Q: What does DFT-PBEsol give for ZrSn2TeSSe4 in #8 (remark: doubtful: it includes the strain energy of another functional's geometry)?
A: The energy of mixing from ZrSn2S2Se4 and ZrSn2Te2Se4 in the Cm structure is 12.30 meV/atom.